Calculated properties

We ran PET-MAD-S 1.6 (machine-learned potential) on rhombohedral CsCuF₆ in No. 148 and found that its elastic constant C44 is 1.19 GPa, its Poisson's ratio (Hill average) is 0.341, its longitudinal speed of sound in a polycrystal is 2.104 km/s, its transverse speed of sound in a polycrystal is 1.033 km/s and its elastic Debye temperature is 135.0 K.

We ran EAM (force field) on tetragonal TiAg in No. 123 and found that its elastic constant C44 is 44.89 GPa, its Poisson's ratio (Hill average) is 0.381, its longitudinal speed of sound in a polycrystal is 4.574 km/s, its transverse speed of sound in a polycrystal is 2.009 km/s and its elastic Debye temperature is 259.1 K.

We ran r2SCAN on trigonal InAl₅As₃Bi₃ in No. 156 and found that its elastic constant C44 is 27.10 GPa, its Poisson's ratio (Hill average) is 0.264, its longitudinal speed of sound in a polycrystal is 4.172 km/s, its transverse speed of sound in a polycrystal is 2.364 km/s and its elastic Debye temperature is 257.0 K.

We ran PET-MAD-S 1.6+D3(BJ) (machine-learned potential) on tetragonal Na₂MgSiS₄ in No. 121 and found that its elastic constant C44 is 11.71 GPa, its Poisson's ratio (Hill average) is 0.300, its longitudinal speed of sound in a polycrystal is 5.041 km/s, its transverse speed of sound in a polycrystal is 2.692 km/s and its elastic Debye temperature is 332.6 K.